Computed values

We ran PBEsol on Mn4NiAuN2 in P-6m2 and found that its transverse speed of sound in a polycrystal is 3.068 km/s and its elastic Debye temperature is 464.2 K.
We ran r²SCAN on an Ag dopant on a Nb site in WC-type niobium nitride (1 in every 27 substituted) (remark: doubtful: the average over energy may be far from the value at the Fermi level itself, and can even change the other way) and found that its density of states within about 0.4 eV of the Fermi level is 0.134 states/eV per atom.